Computed values

r2SCAN+rVV10 predicts that an N atom (in C2H9N2Si; bonded to 2 H and N; accepting an H bond from O, donating an H bond to O) of the adsorbed product of the step O-SiMe2(NMe2)* + N2H4 → O-SiMe2(NHNH2)* + HNMe2 (earlier: SiMe2(NMe2)2 binds at O-H and loses NMe2 as HNMe2) on α-cristobalite SiO2 (101) with silanol number αOH = 4.9 nm⁻² (single silanols) (surface coverage 0.61 nm⁻²) (remark: the product may have lower forms) has a shortest bond length N-H of 1.01 Å, a longest bond length N-H of 1.02 Å, a bond length N-N of 1.43 Å, a hydrogen-bond length from H to its acceptor (accepted from O) of 1.72 Å, a hydrogen-bond length from H to its acceptor (donated to O) of 2.19 Å and a height above the adsorbate-free surface's top heavy atom of 1.3 Å.
PBEsol gives vacancy-assisted diffusion of substitutional tin on titanium sites in titanium mononitride (TiN) (path: the lowest for long-range travel) (remark: a rival form or path lies close; not checked against measurements) a migration volume (positive if pressure raises the barrier) of 6.5 Å³, a slope of the migration barrier with tensile biaxial strain in the (001) plane (minimum over orientations) of -305 meV/%, a slope of the migration barrier with tensile biaxial strain in the (001) plane (maximum over orientations) of -142 meV/%, a slope of the migration barrier with tensile strain under uniaxial stress along [100] (minimum over orientations) of -127 meV/% and a slope of the migration barrier with tensile strain under uniaxial stress along [100] (maximum over orientations) of 9 meV/%.
scalar-relativistic r2SCAN gives the C–Ca pair (neutral atoms, isolated) (lowest-lying state found, unrestricted orbitals) (remark: spin-contaminated, so the true ground state's may differ) a net number of unpaired spins (0.15 Å apart) of 0.00, a net number of unpaired spins (0.2 Å apart) of 0.00, a net number of unpaired spins (0.25 Å apart) of 0.00 and a net number of unpaired spins (0.3 Å apart) of 0.00.
rev-vdW-DF2 predicts that Cu in place of one Si atom 4.4 Å below the Si-terminated tetragonal WSi2(112) surface has a height of Cu above the clean surface's top atoms of -4.39 Å, a displacement of Cu from the lattice site of 0.04 Å, a distance from Cu to the nearest Si of 2.53 Å, a distance from Cu to the nearest W of 2.67 Å, a Bader charge of Cu of -0.17 e and a largest displacement of a host atom of 0.41 Å.
r2SCAN gives calcium difluoride (CaF2) in #225 (C1 fluorite lattice, fully relaxed shear along [100] on the (001) plane) (remark: past the first instability in r2SCAN) a distance between the Ca-F neighbours that the load stretches most (at 24.5% shear strain) of 2.539 Å, a distance between the Ca-F neighbours that the load stretches most (at 28% shear strain) of 2.574 Å, a distance between the Ca-F neighbours that the load stretches most (at 31.5% shear strain) of 2.612 Å, a distance between the Ca-F neighbours that the load stretches most (at 35% shear strain) of 2.651 Å, a distance between the Ca-F neighbours that the load stretches most (at 38.5% shear strain) of 2.693 Å and a distance between the Ca-F neighbours that the load stretches most (at 42% shear strain) of 2.737 Å.
r2SCAN+rVV10//rev-vdW-DF2 predicts that the reaction cyclo[CH2CH2CHCHCH]* → CpH* + H* on Ni/Si-terminated NiSi(010) (axes b < a < c) (remark: not checked against measurements) has a reaction energy (each species adsorbed separately) of -0.48 eV.
r2SCAN+rVV10 predicts that Li/Ga co-doped rocksalt ZnO with 8.33% Li and 8.33% Ga on the cation sites (zero pressure, one Zn40Li4Ga4O48 SQS) has a mean Bader charge of Zn of 1.33 e, a mean Bader charge of Ga of 1.97 e, a mean Bader charge of Li of 0.90 e and a mean Bader charge of O of -1.35 e.
HSE06 on r2SCAN geometries predicts that an In atom (bonded to 6 O at 2.11 to 2.32 Å) in amorphous In-Ga oxide (In:Ga = 3:1) (defect-free, quenched sample 3) (remark: such values missed their lab check, which had only other elements; a learned potential made the glass) has a quadrupole coupling C_Q of ¹¹⁵In of 192 MHz.
r2SCAN+rVV10 predicts that tin at the arsenic position in ordered In0.75Al0.25As in #215 (chemically ordered alloy) has a Bader charge of the Sn atom (defect charge -1) of -0.71 e.
HSE06-D3(BJ)//r2SCAN+rVV10 gives the reaction SiH2Cl2(g) → SiH2Cl* + Cl* (dissociative adsorption) at the two atoms of one dimer (bare Si and bare Si) on hydrogen-covered Si(001)-(2×1) surface, apart from the reaction site, with one gallium atom in the nearest equivalent top-layer site that has no bond to the reaction site (H-free Ga, 2.36 nm² cell) (remark: r2SCAN+rVV10 missed its lab check on barriers) an activation barrier (from the adsorbed state) of 0.11 eV, a transition-state energy (relative to the separated reactants) of -0.56 eV, a reverse barrier of 2.06 eV and an overall barrier (largest rise from any state to a later one) of 0.11 eV.
r2SCAN on HSE06 geometries predicts that Al on Ti's site in tetragonal SrTiO3 in I4/mcm (charge 0, spin 1/2, about C1 symmetry, nucleus: Ti with 6 O at 1.82 to 2.16 Å, 2.16 Å from the atom with the most spin) (remark: this charge is never the stable one; some of the distortion may be the host's own; in a test radical the isotropic part was over 25% off the all-electron value) has an isotropic ⁴⁷Ti hyperfine coupling a of 2.88 MHz and an axial ⁴⁷Ti hyperfine coupling b (A∥ = a + 2b) of -0.17 MHz.
RPBE//rev-vdW-DF2 predicts that the TiSi2(131) surface step CH2NH2(ad) → CH2NH(ad) + H(ad) (Strukturbericht C54, Si/Ti-terminated, cell edges a < b < c) (remark: not checked against measurements) has a reaction energy (each species adsorbed separately) of 0.06 eV.
HISS gives interstitial H near the interfaces of Hf0.5Zr0.5O2 over SiO2 on Si(001) (1.0 Å into the Si from interface 1, the upper (001) face of Si against SiO2, bonded to 2 Si at charge +1, bonded to 1 Si at charge -1, Fermi level at the VBM of Si, against H2 molecules) (remark: one site in one model; not checked against measurements) a formation energy (charge +1) of 0.34 eV.
DD-PBE0 predicts that interstitial Cl in amorphous In-Ga-O with an In/Ga atomic ratio of 1/1 (site where it sits as a chloride ion in charge state -1, Cl bonded to Ga at 2.24 Å and In at 2.49 Å, EF at the CBM, relative to ½Cl2) (remark: a learned potential made the glass; not checked against measurements; one site in one model) has a formation energy (charge -1) of -0.79 eV.
ωB97M-V//ωB97X-D3(BJ) gives gaseous RhCl(OH) (name: chloro(hydroxo)rhodium) a Rh 4d share of the extra electron's orbital in the relaxed anion of 67 %, a Rh 5s share of the extra electron's orbital in the relaxed anion of 24 %, a Cl 3p share of the extra electron's orbital in the relaxed anion of 5 % and a root-mean-square radius of the extra electron's orbital in the relaxed anion of 1.4 Å.
rev-vdW-DF2 predicts that gaseous Mo(C6H9)(C5H5)(CO)2 (C6H9 has SMILES C1=CCCC[CH-]1) (from the crystal with space group P21/c, 4 formula units per primitive cell, hypothetical packing copied from the Cr analogue) has a dipole moment of 4.37 D and a mean Mo-C bond length of 2.267 Å.
r2SCAN+rVV10 predicts that the reaction Si-N + H2O → Si-OH + H-N of one molecule with one Si-N bond in Si2N2O glass (for one 1.88 Å Si–N bond chosen for its low-energy transition state, attacked Si coordinated by 4 N, leaving N by 3 Si, Si–N–Si angles 89° and 156° to that bond) (remark: not checked against measurements; a learned potential made the glass) has an energy of the molecule beside the bond before it reacts (relative to the free gas and the empty glass) of -0.09 eV.
rev-vdW-DF2//r2SCAN+rVV10 gives the reaction HF(g) → F(surface) + 1/2 H2(g) on F adsorbed on clean Al(110), coverage 8.9 nm⁻² (0.90 nm² surface cell) (remark: r2SCAN+rVV10 missed its lab check; a rebuilt layer, which a real surface needn't reach) a mean reaction energy (from zero up to this coverage) of -1.84 eV.
LAK predicts that Sr3In4Pb in Cmcm (r2SCAN structure, axes a < b < c) has a product ρλ of resistivity and mean free path (constant mean free path, along a) of 48.9 ×10⁻¹⁶ Ω m², a product ρλ of resistivity and mean free path (constant mean free path, along b) of 85.6 ×10⁻¹⁶ Ω m², a product ρλ of resistivity and mean free path (constant mean free path, along c) of 129 ×10⁻¹⁶ Ω m² and a product ρλ of resistivity and mean free path (constant mean free path, from the conductivity's mean over directions) of 75.1 ×10⁻¹⁶ Ω m².
B2GP-PLYP-D3(BJ)//ωB97X-D3(BJ) predicts that the gas-phase dissociative ionization e⁻ + GeMeBr2 → GeBr2 + CH3⁺ + 2 e⁻ (remark: not checked against measurements) has a thermochemical threshold energy at 0 K of 11.06 eV.
ωB97M-V without VV10//ωB97X-D3(BJ) gives gaseous SiOBr2 (name: dibromooxosilicon) a dipole moment of 3.47 D.
r2SCAN+rVV10 gives an antiparallel-stacked SnSe2 bilayer (interlayer sliding, AbC AcB → AbC BaC) (under +2% biaxial strain, stacking listed bottom to top, anions in uppercase) (remark: not checked against measurements) a lattice constant (fixed at the lone layer's with this strain) of 3.892 Å, a change in the electrostatic potential step (vacuum above minus below) of -46.5 mV, a switchable 2D polarization (half the magnitude of the change in the vertical dipole per area) of 0.206 pC/m, an interlayer binding energy of 16.16 meV/Å², a sliding barrier of 23.08 meV per unit cell and a sliding barrier per area of 1.760 meV/Å².
r2SCAN+rVV10 + SOC gives S-site Cu in free-standing 2H-MoS2 single layer (remark: such values missed their lab check) a transition level above valence band (+1/0) of 0.50 eV, a transition level below conduction band (+1/0) of 1.23 eV, a transition level relative to the vacuum level (+1/0) of -5.63 eV, a transition level above valence band (0/-1) of 1.47 eV, a transition level below conduction band (0/-1) of 0.26 eV and a transition level relative to the vacuum level (0/-1) of -4.66 eV.
RPBE predicts that clean RuAl(110) with adsorbed CO (not dissociated, surface concentration 1.00E14 cm-2) (remark: the same calculation in r2SCAN+rVV10 missed its lab check) has an adsorption energy (negative if bound) of -1.92 eV.
r2SCAN predicts that Ga_Al at the (11-20) prismatic stacking fault in aluminium nitride (AlN) in #186 (fault vector 1/2[1-101], defect charge q = 0) has a Bader charge of Ga (on the site nearest the fault plane) of 1.63 e, a distance from Ga to its nearest atom (on the site nearest the fault plane) of 1.903 Å, a Bader charge of Ga (far from the fault) of 1.66 e, a distance from Ga to its nearest atom (far from the fault) of 1.939 Å and a relaxation volume (far from the fault) of 2.0 Å³.
rev-vdW-DF2//r2SCAN+rVV10 gives the reaction Ge-H* + SiH2Cl2 → Ge-SiH2Cl* + HCl on Ge(100)-(2×1), with one H on each dimer atom (1.28 nm² cell) (remark: not checked against measurements) a reaction energy (from the separated reactants to the adsorbed products) of 0.25 eV, a reaction energy (from the separated reactants to the separated products) of 0.45 eV and a desorption energy of the gaseous product of 0.19 eV.
a collision-limit estimate on r2SCAN-D4//PBE0-D3(BJ) predicts that the gas-phase reaction CuCl(py) → CuCl + pyridine (py: pyridine) (remark: not checked against measurements) has a log10 of an upper bound on the high-pressure rate constant in s⁻¹ (200 °C) of -5.7, a log10 of an upper bound on the high-pressure rate constant in s⁻¹ (300 °C) of -1.6 and a log10 of an upper bound on the high-pressure rate constant in s⁻¹ (400 °C) of 1.3.
ωB97X-D3(BJ) predicts that gaseous In(iPr)3⁺ (doublet, cation of: triisopropylindium) has a Hirshfeld charge on the In atom of 0.67 e, a least positive Hirshfeld charge on one isopropyl ligand of 0.03 e, a most positive Hirshfeld charge on one isopropyl ligand of 0.28 e, a Hirshfeld spin population on the In atom of 0.13, a lowest Hirshfeld spin population on one isopropyl ligand of 0.04 and a highest Hirshfeld spin population on one isopropyl ligand of 0.79.
HSE06 on r2SCAN geometries predicts that a Ga atom (neighbours O at 1.83, 1.83, 1.90 and 1.90 Å; nearest metal Zn at 3.07 Å; 7.18 Å from the defect) at an O vacancy holding one H (charge 0; as H on metal; the missing O was bonded to 1 Ga and 3 Zn; nearest metals Zn at 2.0 Å, Zn at 2.0 Å, Ga at 2.0 Å, Zn at 2.1 Å and Zn at 3.6 Å) in a-GaZnO (Ga:Zn = 1:1) (remark: a learned potential made the glass; this form is never the stable one in HSE06) has a net s spin on the atom (in its PAW sphere) of 0.005 electrons, a net p spin on the atom (in its PAW sphere) of 0.006 electrons and a net d spin on the atom (in its PAW sphere) of 0.001 electrons.
r2SCAN predicts that an In atom (bonded to 7 O; 3.64 Å from the defect) at an O vacancy holding two H (charge 0; as two H on metals; the missing O was bonded to 3 In and 1 Zn; nearest metals In at 2.0 Å, In at 2.2 Å, In at 2.3 Å, Zn at 3.1 Å and Ga at 3.6 Å) in amorphous In-Ga-Zn oxide (In:Ga:Zn = 2:1:1) (remark: such values missed their lab check, which had only other elements; a learned potential made the glass) has a quadrupole coupling C_Q of ¹¹⁵In of -101 MHz and a field-gradient asymmetry η of 0.81.
B3LYP-D4/C-PCM with 12 explicit outer waters gives the aqueous [Cu(H2PO4)2(H2O)3] complex (square pyramidal, doublet, ligand bound by 2 phosphoryl O, protonated at phosphoryl O ×4; ligand, in any protonation state: phosphate) a mean bond length from Cu to the ligand's phosphoryl O of 1.968 Å, a mean bond length from Cu to water of 2.119 Å, a number of hydrogen bonds donated to the outer waters of 8 and a number of hydrogen bonds accepted from the outer waters of 8.
r2SCAN gives near-interface regular Si–O bond, a-ZrO2 on a-SiO2 (1.4 Å into the amorphous SiO2 from interface 1, total charge 0, reaction: Si-O + H2 → Si-H + H-O) (remark: one path at one site in one model; the products have a lower arrangement; only H's modes are counted; not checked against measurements) a zero-point correction to the forward barrier (with hydrogen) of 0.095 eV, a zero-point correction to the forward barrier (with deuterium) of 0.067 eV, a zero-point correction to the reverse barrier (with hydrogen) of -0.138 eV, a zero-point correction to the reverse barrier (with deuterium) of -0.098 eV, a zero-point correction to the reaction energy (with hydrogen) of 0.233 eV and a zero-point correction to the reaction energy (with deuterium) of 0.165 eV.